orthorhombic ZrNbMn (space group Imma, no. 74) by PBE -> density of states within about 0.2 eV of the Fermi level 0.879 states/eV per atom, spin polarisation near the Fermi level 11.57 %, largest spin moment on one atom 0.512 μB
orthorhombic HfZr2MoB8 (space group Pmmm, no. 47) by r²SCAN -> theoretical band gap 0.00 eV
wurtzite MgO (space group P63mc, no. 186), shear strain of +1.8% between the [1-100] and [0001] directions by PBEsol+D3 -> hole mass (harmonic mean over directions) 0.826 m_e
zinc-blende GaN, +1.2% isotropic strain within the (001) plane by PBE+D3(BJ)-ATM -> static dielectric constant 10.9; vs expt.: unstrained GaN (zincblende, F-43m): static permittivity = 9.3
Y3Sc3InN7 (space group R3m) by PBE -> lattice constant a 3.347 Å, lattice constant c 56.73 Å, density 5.562 g/cm³, mean distance to the nearest neighbour 2.342 Å, shortest distance from In to its first shell of neighbours 2.363 Å, longest distance from In to its first shell of neighbours 2.363 Å
WMoTe4 (space group P-6m2) by GW (G0W0 from PBEsol) -> theoretical band gap 1.01 eV
trigonal Cs3SbAsCl9 (space group P3m1, no. 156) by TPSS -> formation energy -1.41 eV/atom
monoclinic NiMn3Te4 (space group C2/m, no. 12) by r²SCAN (remark: doubtful: it includes the strain energy of another functional's geometry) -> formation energy -0.40 eV/atom
orthorhombic Cd2SeTe (space group Amm2, no. 38) by PBEsol -> density of states within about 0.2 eV of the Fermi level 0.187 states/eV per atom, mean Fermi velocity 4.000 10⁵ m/s
orthorhombic HfTa2Si6 (space group C222, no. 21) by PBEsol -> formation energy -0.59 eV/atom
rhombohedral InGaO3 (space group R32, no. 155), (10-10) plane strained biaxially by -2.25%, remaining dimensions unchanged by HSE06@PBE -> theoretical band gap 3.25 eV; vs expt.: unstrained InGaO3 (β-Ga2O3 type, C2/m): band gap = 3.3 eV (approximate)
rhombohedral Hg6SSe5 (space group R3, no. 146), same cell size and shape as Cd6SSe5 by PBEsol -> bulk modulus 57 GPa
monoclinic PtPdNi2Si4 (space group Pm, no. 6), -2% isotropic strain within the (001) plane by PBEsol -> density of states within about 0.2 eV of the Fermi level 0.325 states/eV per atom
orthorhombic InSe (space group Pnnm, no. 58) by PBE -> volume 28.8 Å³/atom
hexagonal WMo3Ru4 (space group P-6m2, no. 187) by MACE-MPA-0 (machine-learned potential) -> volume 14.9 Å³/atom
hexagonal InGaSe2 (space group P63mc, no. 186) by HSE06@PBE -> theoretical band gap 1.06 eV